Calculations on Ba6Zn6Ge6O23(O2) (P1) with DFT (r2SCAN) yield a net magnetization of 0.00 Bohr magnetons per atom.
With DFT (r2SCAN), we obtain for Ti2TaNbRe2Au2 (Pmma) a net magnetization of 0.00 Bohr magnetons per atom.
With r2SCANh, we obtain for BiAuO2 (Immm) a net magnetization of 0.00 Bohr magnetons per atom.
Calculations on YIn2(BO3)3 (P-3c1) with DFT (r2SCAN) yield a net magnetization of 0.00 Bohr magnetons per atom.
With DFT (r2SCAN), we obtain for Na8HfO6 (R-3) a net magnetization of 0.00 Bohr magnetons per atom.
With DFT (r2SCAN), we obtain for PdSe (R-3m) a net magnetization of 0.00 Bohr magnetons per atom.
With DFT (r2SCAN), we obtain for Ba3Sr2Sc4WO13 (P4/mmm) a net magnetization of 0.00 Bohr magnetons per atom.
Calculations on KNa11BiNb3O16 (C2) with DFT (r2SCAN) yield a net magnetization of 0.00 Bohr magnetons per atom.